{"compound": "clean W(100)", "system": "one impact of a neutral 15 eV He atom, incident along the normal, on a line that passes 1.19 Å from W at the top and 1.11 Å from W 1.5 Å below the top, slab at 0 K", "method": "r2SCAN molecular dynamics", "remark": "not checked against measurements; one trajectory, not a mean", "final number of broken substrate bonds": 0.00}